| Compound | Case | Theory | Remark | Isotropic C-13 hyperfine coupling of the atom with the most spin (charge state -1) [MHz] |
|---|---|---|---|---|
| C-for-Si substitution in the near-interface region of the SiO₂/4H-SiC(11̄00) stack | within a-SiO₂, 5.8 Å beyond interface 1, first shell of 4 O | HSE06 hybrid DFT | one site in one model; its depth differs with its charge; this method missed its lab check | 676.1 |